Calculated properties

Compound  Case  Theory  Remark  Result
amorphous Si₃N₄ surface with 4.3 NH₂ nm⁻² and 4.3 NH nm⁻²  reaction Mo(CO)6 → Mo(CO)5* + CO at a full inhibitor layer of hexafluoroacetylacetone (enol) (bound by Hhfac + NH2* → C5HO2F6* + NH3; 1.7 per nm²), 1.16 nm² periodic slab model  HSE06-D3(BJ)//r²SCAN+rVV10  not checked against measurements; its edge-sharing tetrahedra may be unusually reactive; one patch of a glass that a learned potential made; the slab has a lower form  ETS − E(separated reactants) 1.66 eV; transition-state energy relative to the adsorbed state 2.07 eV; increase in TS energy caused by the inhibitor, relative to the uninhibited surface, each at its best site 1.17 eV; reaction energy with the products still adsorbed, referenced to the separated reactants 1.49 eV; overall reaction energy, separated reactants to separated products 1.06 eV
dried a-SiO₂ with strained, exposed Si sites and 1.4 free OH/nm²  reaction O-H* + Ru(tmm)(CO)3 → O-Ru(CO)3(tmm·H)* (Ru(tmm)(CO)3 = tricarbonyl(trimethylenemethane)ruthenium) at a full inhibitor layer of aniline (bound by aniline → C6H6N* + H*; 1.4 per nm²), less one molecule per cell,, 1.45 nm² periodic slab model  rev-vdW-DF2//r²SCAN+rVV10  not checked against measurements; one patch of a glass that a learned potential made; the slab has a lower form  ETS − E(separated reactants) 0.47 eV; transition-state energy relative to the adsorbed state 1.03 eV; increase in TS energy caused by the inhibitor, relative to the uninhibited surface, each at its best site 0.19 eV; reaction energy with the products still adsorbed, referenced to the separated reactants -0.77 eV
clean Ru(0001)  reaction MoCl5 → MoCl4* + Cl* at a full inhibitor layer of acetic acid (bound by AcOH → C2H3O2* + ½ H2; 7.6 per nm²), less one molecule per cell,, 1.57 nm² periodic slab model  optB88-vdW//r²SCAN+rVV10  not checked against measurements; from a constrained structure, not a true saddle; the inhibitors move aside, over an unknown barrier; the top may be a constrained point on the way into the layer  ETS − E(separated reactants) -0.97 eV; increase in TS energy caused by the inhibitor, relative to the uninhibited surface, each at its best site 3.99 eV
a-HfO₂ with an OH site density of 6.7 sites/nm²  reaction O-[C3H7Cl2Si]* + HfCp(NMe2)3 → O-Hf(C5H5)(NMe2)2* + [C3H7Cl2Si]NMe2* (HfCp(NMe2)3 = (cyclopentadienyl)tris(dimethylamido)hafnium) at a full inhibitor layer of trichloro(propyl)silane (bound by Si(nPr)Cl3 + H* → SiC3H7Cl2* + HCl; 2.5 per nm²), less one molecule per cell,, 1.19 nm² periodic slab model  ωB97M-V//r²SCAN+rVV10  not checked against measurements; one patch of a glass that a learned potential made  ETS − E(separated reactants) 0.57 eV; transition-state energy relative to the adsorbed state 1.82 eV
a-TiO₂ with an OH site density of 4.1 sites/nm²  reaction Ru(tmm)(CO)3 → Ru(tmm)(CO)2* + CO (Ru(tmm)(CO)3 = tricarbonyl(trimethylenemethane)ruthenium) at a full inhibitor layer of acetic acid (bound by AcOH + OH* → C2H3O2* + H2O; 4.1 per nm²), less one molecule per cell,, 1.46 nm² periodic slab model  rev-vdW-DF2//r²SCAN+rVV10  not checked against measurements; from a constrained structure, not a true saddle; one patch of a glass that a learned potential made  ETS − E(separated reactants) 1.01 eV; transition-state energy relative to the adsorbed state 1.71 eV; increase in TS energy caused by the inhibitor, relative to the uninhibited surface, each at its best site -0.04 eV
bare W(110)  reaction HfCp(NMe2)3 → C11H22HfN3* + H* (by C-H scission; HfCp(NMe2)3 = (cyclopentadienyl)tris(dimethylamido)hafnium) at a full inhibitor layer of pyrrole (bound by pyrrole → C4H4N* + ½ H2; 4.7 per nm²), 1.48 nm² cell  optB88-vdW//r²SCAN+rVV10  not checked against measurements  ETS − E(separated reactants) 0.72 eV; transition-state energy relative to the adsorbed state 1.98 eV; increase in TS energy caused by the inhibitor, relative to the uninhibited surface, each at its best site 3.24 eV
a-MoO₃ surface (4.1 OH nm⁻²) representing the native oxide of molybdenum  reaction Ru(tmm)(CO)3 → Ru(tmm)(CO)2* + CO (Ru(tmm)(CO)3 = tricarbonyl(trimethylenemethane)ruthenium) at a full inhibitor layer of acetic acid (bound by AcOH + OH* → C2H3O2* + H2O; 4.1 per nm²), 1.46 nm² periodic slab model  HSE06-D3(BJ)//r²SCAN+rVV10  not checked against measurements; from a constrained structure, not a true saddle; one patch of a glass that a learned potential made; the reference layer relaxed to a lower form  ETS − E(separated reactants) 1.12 eV; increase in TS energy caused by the inhibitor, relative to the uninhibited surface, each at its best site -0.20 eV
AlN(0001), with NH2 on three in four of the top Al atoms and NH3 on the rest, carrying the product of N-H* + RuO4 → N-RuO3(OH)*  reaction RuO3(OH)* + H2 → RuHO2(OH)2*, 1.00 nm² periodic slab model  optB88-vdW//r²SCAN+rVV10  not checked against measurements; the polar slab has an unscreened field; the reference surface relaxed to a lower form; the surface rearranged as it relaxed  ETS − E(separated reactants) 2.04 eV; largest step barrier relative to a minimum on the path 2.13 eV
clean TiN(100) surface  reaction Ru(EtCp)2 → C14H17Ru* + H* (by C-H scission, on the surface's metal atoms; Ru(EtCp)2 = bis(ethylcyclopentadienyl)ruthenium) at a full inhibitor layer of N,N-dimethylaniline (bound by PhNMe2 → C8H10N* + ½ H2; 2.2 per nm²), 1.78 nm² periodic slab model  r²SCAN+rVV10  not checked against measurements; a higher saddle may lie on the way  ETS − E(separated reactants) 2.29 eV; increase in TS energy caused by the inhibitor, relative to the uninhibited surface, each at its best site 1.97 eV
clean Cu(111)  reaction [C4H10N]* + HfCl4 → Cl* + [C4H10N]HfCl3 at a full inhibitor layer of butylamine (bound by BuNH2 → C4H10N* + ½ H2; 6.1 per nm²), 1.48 nm² periodic slab model  r²SCAN+rVV10  not checked against measurements; from a constrained structure, not a true saddle  ETS − E(separated reactants) 2.03 eV; transition-state energy relative to the adsorbed state 2.33 eV
amorphous Al2O3 with 7.2 OH per nm²  reaction O-H* + MoCl5 → O-MoCl4* + HCl at a full inhibitor layer of HCOOH (bound by HCOOH + OH* → CHO2* + H2O; 4.5 per nm²), less one molecule per cell,, 1.11 nm² cell  HSE06-D3(BJ)//r²SCAN+rVV10  not checked against measurements; one patch of a glass that a learned potential made; the slab has a lower form  ETS − E(separated reactants) 0.52 eV; transition-state energy relative to the adsorbed state 2.11 eV; increase in TS energy caused by the inhibitor, relative to the uninhibited surface, each at its best site 1.97 eV; reaction energy with the products still adsorbed, referenced to the separated reactants -1.08 eV; overall reaction energy, separated reactants to separated products -0.57 eV
bridged organosilica glass (SiCOH) with 25% CH₂ and 75% O bridges (simulated as Si₃₂C₁₆O₄₈H₃₂)  reaction Si-C + H2 → Si-H + H-C of one molecule with one Si-C bond, mean value for 3 representative bonds  rev-vdW-DF2 on r²SCAN+rVV10 geometries  barely checked against measurements; the glass is a bond-switching model; probably about 0.2 eV too low, to judge by coupled cluster on molecules  reaction barrier measured from the free molecule and the empty glass 2.95 eV; barrier to reaction from the molecule's energetically most favourable state beside the bond 3.02 eV
amorphous Hf2Si2O5N2  reaction Hf-N + NH3 → Hf-NH2 + H-N of one molecule with one Hf-N bond, at one 2 Å bond picked as typical, with the attacked Hf bonded to 5 O and 1 N, and the leaving N to 2 Si and 1 Hf at angles of 100° and 139° to the bond  r²SCAN on r²SCAN+rVV10 geometries  barely checked against measurements; a learned potential made the glass; other bonds change too; probably about 0.2 eV too low, to judge by coupled cluster on molecules; the search is unsure in glasses with a metal; the attacked bond doesn't fully break; a higher saddle may lie on the way  reaction barrier measured from the free molecule and the empty glass 2.02 eV